First-principles data

An In substitutional on Bi (InBi) (site 3 of 3) in CoBi<sub>3</sub> in #62 (4.17% In) was studied in DFT (PBEsol), where its density of states within about 0.4 eV of the Fermi level equals 0.653 states/eV per atom.
A neutral Sb-on-Al antisite defect (SbAl) in GaAlPSb in #160 (28-atom cell) was studied in DFT (PBE), where its density of states within about 0.4 eV of the Fermi level equals 0.112 states/eV per atom.
Within DFT (PBE), an As substitutional on Se (AsSe) in NbSSe in #164 (1 in 8) is found to have a density of states within about 0.4 eV of the Fermi level of 0.714 states/eV per atom.
Within rev-vdW-DF2, a neutral vacancy on the Al sublattice (VAl) in CsCl-type IrAl (32-atom cell) (remark: doubtful) is found to have a density of states within about 0.4 eV of the Fermi level of 0.131 states/eV per atom.
Within DFT (PBEsol), La<sub>2</sub>Al<sub>3</sub>In in #25 is found to have a density of states within about 0.4 eV of the Fermi level of 0.557 states/eV per atom.
Within r2SCAN meta-GGA, a Co substitutional on Si (CoSi) (next to 4 Si) in CSi<sub>3</sub> in #115 (1 in 24) is found to have a density of states within about 0.4 eV of the Fermi level of 0.194 states/eV per atom.
Hf3TiMo2N6 in P-62m was studied in rSCAN, where its density of states within about 0.4 eV of the Fermi level equals 0.378 states/eV per atom.
A Ga substitutional on Pt (GaPt) in Mo<sub>6</sub>PtAl in #200 (1 in 4) was studied in DFT (PBEsol), where its density of states within about 0.4 eV of the Fermi level equals 0.652 states/eV per atom.
Within r2SCAN meta-GGA, TiTaSiGe in #25 is found to have a density of states within about 0.4 eV of the Fermi level of 0.452 states/eV per atom.
Within rSCAN, WMoSi<sub>4</sub> in #11 is found to have a density of states within about 0.4 eV of the Fermi level of 0.097 states/eV per atom.
Within r2SCAN meta-GGA, a neutral vacancy on the As sublattice (VAs) in RhNiAs in #129 (24-atom cell) (remark: doubtful) is found to have a density of states within about 0.4 eV of the Fermi level of 0.630 states/eV per atom.
Within DFT (PBE), a neutral vacancy on the Mo sublattice (VMo) (site 1 of 2) in TaW<sub>2</sub>Mo<sub>2</sub>N<sub>5</sub> in #156 (40-atom cell) is found to have a density of states within about 0.4 eV of the Fermi level of 0.443 states/eV per atom.
A neutral Cu-on-Al antisite defect (CuAl) (next to 12 Al) in CuAl<sub>7</sub> in #65 (32-atom cell) was studied in PW91, where its density of states within about 0.4 eV of the Fermi level equals 0.382 states/eV per atom.
Within r2SCAN+rVV10, a Hf substitutional on Ba (HfBa) in Ba<sub>3</sub>N in #193 (1 in 18) is found to have a density of states within about 0.4 eV of the Fermi level of 0.872 states/eV per atom.
Ga<sub>3</sub>NAs<sub>2</sub> in #156 was studied in DFT-LDA, where its density of states within about 0.4 eV of the Fermi level equals 0.096 states/eV per atom.
A neutral vacancy on the N sublattice (VN) (site 2 of 3) in Zr<sub>6</sub>CN<sub>3</sub> in #146 (30-atom cell) was studied in DFT-LDA, where its density of states within about 0.4 eV of the Fermi level equals 0.606 states/eV per atom.
Ti<sub>2</sub>NbCo<sub>4</sub>Al<sub>5</sub> in #6 was studied in DFT (PBEsol), where its density of states within about 0.4 eV of the Fermi level equals 0.791 states/eV per atom and its energy of mixing from Ti3Co4Al5 and Nb3Co4Al5 in the Pm structure equals 5.103 meV/atom.
Within r2SCAN meta-GGA, Co<sub>3</sub>NiH<sub>4</sub> in #221 is found to have a density of states within about 0.4 eV of the Fermi level of 0.533 states/eV per atom, a spin polarisation near the Fermi level of -62.84 % and a largest spin moment on one atom of 1.438 μB.
Within DFT (PBEsol), RhCuAl4 in I422 is found to have a density of states within about 0.4 eV of the Fermi level of 0.423 states/eV per atom.
Sn substituting for Mo in MoRuN2 in P63/mmc (25% Sn) was studied in AM05, where its density of states within about 0.4 eV of the Fermi level equals 0.688 states/eV per atom.
MoNiP in P-62m was studied in DFT (PBEsol), where its density of states within about 0.4 eV of the Fermi level equals 0.653 states/eV per atom.
Within DFT (PBEsol), a neutral La vacancy in LaIrSi3 in I4mm (25-atom cell) is found to have a density of states within about 0.4 eV of the Fermi level of 0.335 states/eV per atom.
Within DFT (PBEsol), a neutral Mg vacancy (11-fold site) in Li2Mg2BiAs in Pmm2 (36-atom cell) is found to have a density of states within about 0.4 eV of the Fermi level of 0.179 states/eV per atom.
B2 NiAl was studied in DFT-LDA, where its density of states within about 0.4 eV of the Fermi level equals 0.429 states/eV per atom.
HfZrCN in #31 was studied in DFT (PBE), where its density of states within about 0.4 eV of the Fermi level equals 0.329 states/eV per atom.
A Ta substitutional on Ti (TaTi) in C54 TiGe<sub>2</sub> in #70 (12.5% Ta) was studied in optB88-vdW, where its density of states within about 0.4 eV of the Fermi level equals 0.364 states/eV per atom.
Within DFT (PBE), HfAlN in #31 is found to have a density of states within about 0.4 eV of the Fermi level of 0.259 states/eV per atom.
A Mn substitutional on Zr (MnZr) in CsCl-type ZrRu (1 in 16) was studied in r2SCAN+rVV10, where its density of states within about 0.4 eV of the Fermi level equals 0.278 states/eV per atom, its spin polarisation near the Fermi level equals 6.33 %, its net spin moment of the cell equals 4.752 μB and its largest spin moment on one atom equals 4.152 μB.
Within r2SCAN+rVV10, HfTi4N5 in R-3m is found to have a density of states within about 0.4 eV of the Fermi level of 0.382 states/eV per atom.
Within DFT (PBEsol), a neutral vacancy on the Ga sublattice (VGa) (site 6 of 6) in Ga<sub>6</sub>N<sub>5</sub>P in #156 (36-atom cell) is found to have a density of states within about 0.4 eV of the Fermi level of 0.199 states/eV per atom.
NaLiBa<sub>2</sub>Ca<sub>4</sub>N<sub>2</sub> in #38 was studied in PBE+D3(BJ), where its density of states within about 0.4 eV of the Fermi level equals 0.675 states/eV per atom.
TaSiC2 in P3m1 was studied in DFT (PBEsol), where its density of states within about 0.4 eV of the Fermi level equals 0.257 states/eV per atom.